Calculated properties

Compound  Symmetry  Method  Energy of formation [eV/atom]
Sr2FeN2  C2/m  DFT-r2SCAN  -0.74
Mo-Rh-Pt compound Mo2Rh3Pt3  P-6m2  DFT-r2SCAN  -0.24
Na2TlCeSe4  P2/m  r2SCAN+rVV10  -1.29
YFe(AsO4)2  I-4m2  r2SCAN+U  -2.04
CaHgBr2 (calcium mercury bromide)  R-3m  r2SCAN+rVV10  -1.63
Li3CrH2O2  Cmmm  DFT-r2SCAN  -1.47
GdYAsI2  P3m1  r2SCAN+rVV10  -1.71
CsCuS6 (cesium copper sulfide)  P-1  r2SCAN+rVV10  -0.42
K2Na2IO6  C2/m  DFT-r2SCAN  -1.23
Ti5V(PO4)6  P1  r2SCAN+U  -2.78
Sr-Au-Ga compound SrAuGa3  I4mm  DFT-r2SCAN  -0.59
Na2Nb3Cl9 (sodium niobium chloride)  C2/m  DFT-r2SCAN  -1.70